DFT results

AsTe in Fm-3m, compare: mixture | BEEF-vdW against the same mixture relaxed again | BEEF-vdW energy relative to the mixture of competing phases 148 meV per atom
Al2CTe in I-42d | r2SCAN+rVV10 | theoretical density 4.33 g/cm^3 | energy relative to competing phases 89 meV per atom | cohesion energy 4.69 eV atom⁻¹
LaO(NO3) in Pmmn | r²SCAN | theoretical density 4.66 g/cm^3 | energy relative to competing phases 40 meV per atom | cohesion energy 5.12 eV atom⁻¹
Mn3Fe13 in Amm2 | PBEsol+DMFT at 600 K with a fixed double counting, paramagnetic | DMFT spectral gap in the paramagnetic state 0.0 eV | maximum DMFT instantaneous local moment √⟨m_z²⟩ 3.25 μB | largest long-time local moment (z component, paramagnetic DMFT) 2.88 μB
CaAuP in P63/mmc | r²SCAN | rigidity modulus 39 GPa | elastic modulus (E) 101 GPa
RaPd3P2 in C2/m | r²SCAN | net magnetization 0.0 μ_B/atom
LiGe3SbTe5 in R3m | HSE06+D3 | formation energy from the elements -0.2 eV atom⁻¹
TiV2C2 in R-3m, double counting: fixed, bands: r2scan, kelvin: 600 | r2SCAN+DMFT at 600 K with a fixed double counting, paramagnetic | DMFT spectral gap in the paramagnetic state 0.0 eV | mass enhancement m*/m from DFT+DMFT 1.16 | Sommerfeld parameter γ per f.u. in dynamical mean-field theory (DMFT) 4.1 mJ/(mol K²) | largest long-time local moment (z component, paramagnetic DMFT) 0.10 μB | maximum DMFT instantaneous local moment √⟨m_z²⟩ 1.71 μB